Computed values

Crystal, System, Theory, Remark, Result
β-Si3N4(0001) with 6.0 NH2 and 6.0 NH per nm², "band of the rock of CH3 bonded to C (mixed with the C-C stretch of CH2 bonded to C and Si; C-C stretch of CH3 bonded to C; the lower in wavenumber of 2 such; one mode per cell) at the reacting site after the step N-H* + Si(nPr)Cl3 → N-Si(nPr)Cl2* + HCl, 1.5 nm² cell", rev-vdW-DF2, such values missed their lab check in r2SCAN+rVV10; the product may have lower forms, harmonic wavenumber 883 cm-1
monoclinic gallia, "Be atom occupying a Ga lattice site neighboring a H interstitial defect, charge +1, at a 4-fold site of Ga, C1 symmetry, local vibrational mode: the 2nd highest of 3, a bend or wag of H across its bond to O", r2SCAN, a nearby empty level may soften the modes too much, harmonic wavenumber 1008 cm-1; harmonic wavenumber (¹⁸O in place of ¹⁶O at an O 0.97 Å from the defect's H) 1006 cm-1